{"compound": "Cs4H2S", "space_group": "I-42d", "method": "r2SCAN+rVV10", "CBM effective mass [m_0]": 0.89}
{"compound": "MgP4 (magnesium tetraphosphide)", "space_group": "P4_12_12", "method": "r²SCAN", "CBM effective mass [m_0]": 1.20}
{"compound": "Cm2Ti2O5S2", "space_group": "I4/mmm", "method": "r²SCAN", "CBM effective mass [m_0]": 0.94}
{"compound": "Ba2GeSe5", "space_group": "P2_1/c", "method": "r2SCAN+rVV10", "CBM effective mass [m_0]": 0.77}
{"compound": "S5SbSe", "space_group": "P1", "method": "r2SCAN+rVV10", "CBM effective mass [m_0]": 0.92}
{"compound": "AgBr5K2Zn", "space_group": "Cmc2_1", "method": "r2SCAN+rVV10", "CBM effective mass [m_0]": 0.39}
{"compound": "BeF6Pt", "space_group": "R-3", "method": "r²SCAN", "CBM effective mass [m_0]": 5.90}
{"compound": "CaGd4O7", "space_group": "P-1", "method": "r²SCAN", "CBM effective mass [m_0]": 1.40}
{"compound": "CoB2O4 (cobalt metaborate)", "space_group": "C2/c", "method": "r2SCAN+U", "CBM effective mass [m_0]": 29.00}
{"compound": "BrF2Tl", "space_group": "C2/m", "method": "r2SCAN+rVV10", "CBM effective mass [m_0]": 0.39}
{"compound": "BaCdOSe", "space_group": "P6_3mc", "method": "r2SCAN+rVV10", "CBM effective mass [m_0]": 0.23}
{"compound": "CoO6PbPu", "space_group": "P-31c", "method": "r2SCAN+U", "CBM effective mass [m_0]": 14.00}
{"compound": "C32H30N4O10", "space_group": "P-1", "method": "r2SCAN+rVV10", "CBM effective mass [m_0]": 4.70}
{"compound": "C2HgO6Sc", "space_group": "P-1", "method": "r²SCAN", "CBM effective mass [m_0]": 7.20}
{"compound": "LiMnO2", "space_group": "Pmmn", "method": "r2SCAN+U", "CBM effective mass [m_0]": 1.80}
{"compound": "Ag3F7Ru", "space_group": "Cm", "method": "r²SCAN", "CBM effective mass [m_0]": 6.00}
{"compound": "TlGeClF6", "space_group": "P1", "method": "r²SCAN", "CBM effective mass [m_0]": 0.54}
{"compound": "F4Rb2V", "space_group": "I4/mmm", "method": "r2SCAN+U", "CBM effective mass [m_0]": 0.53}
{"compound": "LiWP2O7", "space_group": "P21", "method": "r2SCAN+U", "CBM effective mass [m_0]": 0.52}
{"compound": "F8IRb", "space_group": "P4/nmm", "method": "r²SCAN", "CBM effective mass [m_0]": 1.20}
{"compound": "elpasolite CrCs2F6K", "method": "r2SCAN+U", "CBM effective mass [m_0]": 4.80}
{"compound": "Br6NbRbTl", "space_group": "C2/c", "method": "r2SCAN+rVV10", "CBM effective mass [m_0]": 5.20}
{"compound": "Cu2MgSnSe4 (copper magnesium tin selenide)", "space_group": "P-42m", "method": "HSE06+SOC", "CBM effective mass [m_0]": 0.21}
{"compound": "SrScF5", "space_group": "Immm", "method": "r²SCAN", "CBM effective mass [m_0]": 4.00}
{"compound": "beta-K2SO4-type dipotassium selenate", "method": "r²SCAN", "CBM effective mass [m_0]": 0.60}
{"compound": "K4W2O6S2·3H2O", "space_group": "C2/c", "method": "r²SCAN", "CBM effective mass [m_0]": 4.80}
{"compound": "LuNpO4", "space_group": "P4/mmm", "method": "r²SCAN", "CBM effective mass [m_0]": 2.10}
{"compound": "BrCeO3Ti", "space_group": "C2/m", "method": "r2SCAN+U", "CBM effective mass [m_0]": 11.00}
{"compound": "Bi2Te3 (dibismuth tritelluride)", "space_group": "R-3c", "method": "r2SCAN+rVV10", "CBM effective mass [m_0]": 0.18, "measured": "Bi2Te3 (tetradymite, R-3m): electron mass = 0.58 m_e (density-of-states)"}
{"compound": "Br3ClSe", "space_group": "Pmn2_1", "method": "r2SCAN+rVV10", "CBM effective mass [m_0]": 1.50}
{"compound": "RbSc(CO3)2", "space_group": "C2/c", "method": "r²SCAN", "CBM effective mass [m_0]": 1.40}
{"compound": "C13H12N2O5", "space_group": "P-1", "method": "r2SCAN+rVV10", "CBM effective mass [m_0]": 6.40}